Ba2FeNbO6 [P4/mmm], +1.5% biaxial strain in the (001) plane | revTPSS (remark: not the ground state) | density of states within about 0.2 eV of the Fermi level: 0.230 states/eV per atom | spin polarisation near the Fermi level: -38.22 % | largest spin moment on one atom: 3.622 μB
Ga$_3$NAs$_2$ [P3m1] | LDA | density of states within about 0.2 eV of the Fermi level: 0.097 states/eV per atom
TiTaAlC [P-3m1], biaxial ε$_∥$ = +3%, (0001) plane | PBE | density of states within about 0.2 eV of the Fermi level: 0.313 states/eV per atom
Ti$_2$IrCo$_2$Al [Amm2], (100)-plane biaxial strain: +1.5%, cell clamped out of plane | PBEsol | density of states within about 0.2 eV of the Fermi level: 0.750 states/eV per atom | energy relative to the unstrained cell: 6.759 meV/atom | mean in-plane stress, positive in tension: 5.805 GPa
BiGaPAs [Pmm2] | PBE+D3(BJ) | density of states within about 0.2 eV of the Fermi level: 0.286 states/eV per atom | mean Fermi velocity: 5.117 10⁵ m/s
HfNbAlC [P-3m1], +1.5% uniaxial strain along [0001] | TPSS | density of states within about 0.2 eV of the Fermi level: 0.331 states/eV per atom
Cd$_7$Sn [P4/mmm], applied [001]–[100] shear of +3% | r²SCAN | density of states within about 0.2 eV of the Fermi level: 0.348 states/eV per atom | shear stress: -0.361 GPa
Ti$_4$VCN$_4$ [Immm] | r²SCAN | density of states within about 0.2 eV of the Fermi level: 0.459 states/eV per atom
FeYAsS [P4/nmm], fixed FeBiAsS cell | PBE | density of states within about 0.2 eV of the Fermi level: 0.531 states/eV per atom | spin polarisation near the Fermi level: -51.38 % | largest spin moment on one atom: 2.013 μB
Y$_3$TiO$_6$ [P-62m], biaxial ε$_∥$ = +2.25%, (0001) plane | PBEsol | density of states within about 0.2 eV of the Fermi level: 0.443 states/eV per atom | spin polarisation near the Fermi level: 69.48 % | largest spin moment on one atom: 0.491 μB | energy relative to the unstrained cell: 7.047 meV/atom | mean in-plane stress, positive in tension: 3.067 GPa
HfZrGe$_2$ [P4/mmm] | LAK | density of states within about 0.2 eV of the Fermi level: 0.206 states/eV per atom | mean Fermi velocity: 4.643 10⁵ m/s
Pt$_3$PdGe$_2$Si$_2$ [Pm], at 4 gigapascals | PW91 | density of states within about 0.2 eV of the Fermi level: 0.252 states/eV per atom
AuAlO2 [P4/mmm] | r2SCAN+D4 (remark: doubtful) | density of states within about 0.2 eV of the Fermi level: 0.237 states/eV per atom
CoAl4 [I4/m], +1.6% uniaxial strain along [001] | PBE | density of states within about 0.2 eV of the Fermi level: 0.464 states/eV per atom
2H-tantalum disulphide | LDA | density of states within about 0.2 eV of the Fermi level: 0.751 states/eV per atom
GaAlNAs [P3m1], -0.8% biaxial strain in the (0001) plane | PBE | density of states within about 0.2 eV of the Fermi level: 0.114 states/eV per atom